Simulation summary

amorphous In-Zn-O with In:Zn = 1:1, Zn atom (bonded to 5 O; to 4 O without the defect; 3.91 Å from the defect) at an O vacancy (charge 0; the missing O was bonded to 2 In and 1 Zn; nearest metals In at 1.7 Å, Zn at 1.7 Å, In at 1.8 Å, Zn at 3.4 Å and Zn at 3.5 Å) by LAK on r²SCAN geometries (remark: such values missed their lab check; a learned potential made the glass) → ⁶⁷Zn quadrupole coupling constant (C_Q) -33.8 MHz